Calculations on the reaction ZnEt2 → C4H9Zn* + H* (by C-H scission; ZnEt2 = diethylzinc) at a full inhibitor layer of (dimethylamino)trimethylsilane (bound by SiMe3(NMe2) → SiC5H14N* + ½ H2; 2.0 per nm²) on bare Mo(110) (1.54 nm² cell) with r2SCAN+rVV10 (remark: an unconfirmed saddle; the inhibitors move aside, over an unknown barrier) yield a transition-state Bader charge of the reacting Mo atom of 0.35 e, a transition-state Bader charge of the reacting C atom of -0.49 e and a transition-state Bader charge of the reacting H atom of -0.21 e.